{"compound": "Ti₄MoPt₃", "space_group": "P4/mmm", "method": "LAK", "density of electronic states g(E) within roughly 0.2 eV on either side of the Fermi level [states/eV per atom]": 0.954}
{"compound": "Mg₂Zn₃S₂O₃", "space_group": "P1", "method": "CAM-B3LYP", "calculated E_gap [eV]": 5.85}
{"compound": "Mo₅Ge", "space_group": "Cmmm", "method": "PBEsol", "formation energy from the elements [eV/atom]": 0.02}
{"compound": "LaBiCu2O4", "space_group": "P-3m1", "system": "on the lattice of LaYCu2O4", "method": "HSE06", "single-crystal elastic constant C33 [GPa]": 238.6, "single-crystal elastic constant C44 [GPa]": 4.25, "polycrystalline Poisson's ratio ν (Hill average)": 0.432}
{"compound": "SrHg₂InBi", "space_group": "C2/m", "method": "HSE06", "remark": "doubtful", "density of electronic states g(E) within roughly 0.2 eV on either side of the Fermi level [states/eV per atom]": 0.125}
{"compound": "RbScHf₂O₆", "space_group": "P4/mmm", "method": "r²SCAN", "formation energy from the elements [eV/atom]": -3.32}
{"compound": "layered LiCrO₂", "system": "AFM stacking of FM (112̄0) layers", "method": "PBEsol+U", "remark": "doubtful: it includes the strain energy of another functional's geometry", "energy relative to the FM-initialized state [meV per Cr atom]": 1.43}
{"compound": "CsCdAs₃O₆", "space_group": "R3", "method": "PBEsol", "single-crystal elastic constant C33 [GPa]": 75.81, "single-crystal elastic constant C44 [GPa]": 12.44, "polycrystalline Poisson's ratio ν (Hill average)": 0.303, "longitudinal wave speed cL in a polycrystal [km s⁻¹]": 3.089, "polycrystalline shear wave velocity [km s⁻¹]": 1.642, "Debye temperature derived from elastic moduli [K]": 201.6}
{"compound": "Ca₂PtNiO₆", "space_group": "R3̄", "method": "PET-OMat-S (machine-learned potential)", "V/N [Å3/atom]": 11.8}
{"compound": "TiNAt", "space_group": "Pmmn", "method": "rev-vdW-DF2", "remark": "without LO-TO splitting", "highest optical phonon frequency at Γ [cm^-1]": 593}
{"compound": "orthorhombic BeSiN2", "space_group": "Pna21", "method": "HSE06@PBE", "calculated direct gap Eg,dir [eV]": 6.728}
{"compound": "YZn₂AlGa", "space_group": "P222₁", "method": "PBEsol", "formation energy from the elements [eV/atom]": -0.43}